First-principles data

compound & space group & functional & elastic constant C$_{13}$ [GPa] & elastic constant C$_{33}$ [GPa] & elastic constant C$_{44}$ [GPa] & Poisson's ratio ν$_H$ in the Hill approximation & longitudinal acoustic velocity (polycrystalline average) [km/s] & transverse elastic wave velocity in the polycrystal [km/s] \\
\hline
Cd$_5$SeTe$_4$ & No. 82 & DFT-PBEsol & 37.77 & 54.77 & 19.95 & 0.353 & 3.278 & 1.564 \\
LiCa$_2$AlSe$_4$ & No. 82 & DFT-HSE06 & 31.13 & 32.17 & 16.08 & 0.376 & 3.864 & 1.725 \\